First-principles data

We ran MACE-MPA-0 (machine-learned potential) on HfTiFe3Sb2 (R3m) and found that its VRH shear modulus G is 79.42 GPa, its Young's modulus (Voigt–Reuss–Hill average) is 207.1 GPa, its single-crystal elastic constant C11 is 286.1 GPa, its single-crystal elastic constant C12 is 133.9 GPa, its single-crystal elastic constant C13 is 119.7 GPa and its single-crystal elastic constant C33 is 267.6 GPa. When Ti2I5Br (Cm) is calculated with PET-OMat-S (machine-learned potential) (remark: doubtful: it includes the strain energy of another functional's geometry), the enthalpy of formation is -0.99 eV/atom.